Simulation summary

Calculations on ZnBe3Se4 [P3m1] with r2SCAN yield an electronic contribution to the dielectric constant from r2SCAN of 5.75.
Calculations on Ga2Al4O9 [P-3c1] with r2SCAN yield a compression modulus of 249 GPa.
With PBEsol, we obtain for TiWC<sub>2</sub> [R-3m] a shear modulus G of 222 GPa and an elastic modulus of 544 GPa.
With HSE06, we obtain for KNaSb<sub>2</sub>Se<sub>4</sub> [P-1] a calculated energy band gap of 1.7 eV.
With r2SCAN, we obtain for IrB [P6<sub>3</sub>mc] a calculated energy band gap of 0.0 eV.
Calculations on Dy<sub>4</sub>MgAl<sub>3</sub>B<sub>16</sub> [Pmm2] with r2SCAN yield a mean atomic volume of 10 Å^3/atom.
Calculations on GeTaS<sub>3</sub> [Pnma] with r2SCAN yield an enthalpy of formation of -0.8 eV per atom.
Calculations on Na<sub>2</sub>AgCu<sub>3</sub>O<sub>6</sub> [C2/m] (temperature: 300) with r²SCAN+U yield a r2SCAN+U Boltzmann-transport lattice thermal conductivity κ<sub>l</sub> along the highest-κ direction at room temperature of 25.78 W/m·K, an average κ<sub>L</sub> at room temperature without isotope scattering (r2SCAN+U, phonon BTE) of 10.35 W/m·K, a four-phonon contribution to the total scattering rate of heat-carrying phonons at room temperature (BTE, r2SCAN+U) of 14.9 %, a phonon mean free path at 50% cumulative lattice thermal conductivity at room temperature (BTE, r2SCAN+U) of 14.1 nm, a BTE-calculated LTC along the a axis at room temperature using r2SCAN+U of 2.52 W/m·K and a b-axis κ<sub>L</sub> at room temperature from the phonon BTE with r2SCAN+U of 25.78 W/m·K.
With r2SCAN, we obtain for the CsIn<sub>2</sub>SbAs(015) surface [I4mm] an E<sub>surf</sub> of 0.3 J m⁻².
Calculations on Ca<sub>2</sub>Hf<sub>5</sub>O<sub>12</sub> [C2] with HSE06 yield a calculated energy band gap of 5.0 eV.
Calculations on delafossite AgScO<sub>2</sub> with r²SCANh (remark: without LO-TO splitting) yield a highest phonon wavenumber at q = 0 (without LO–TO splitting) of 650 cm⁻¹.
With HSE06+D3, we obtain for Sn(BF<sub>4</sub>)<sub>2</sub> [P4/nnc] an enthalpy of formation of -2.8 eV per atom.
Calculations on MoSi<sub>2</sub> [P6<sub>3</sub>/mmc] with HSE06 with spin-orbit coupling yield a HSE06 band gap reduction due to spin-orbit coupling of 0.00 eV.
Calculations on Co<sub>2</sub>P [Fm-3m] with PBEsol yield an enthalpy of formation of -0.7 eV per atom. When Co2P (Pnma) is measured, the formation enthalpy is -45 kcal/mol, or -0.65 eV/atom (298 K).
With r2SCAN, we obtain for CaRe<sub>2</sub>O<sub>8</sub> [P-3] a ρ of 4.95 g/cm3, an energy relative to competing phases of -162 meV per atom and a cohesive energy of 5.80 eV per atom. Experimentally, CaRe2O8 (phase not stated) has a density of 4.94 g/cm³.
Calculations on Tb<sub>4</sub>Ga<sub>2</sub>O<sub>9</sub> [P2<sub>1</sub>/c] with r2SCAN yield a ρ of 7.24 g/cm3 and an energy relative to competing phases of 32 meV per atom.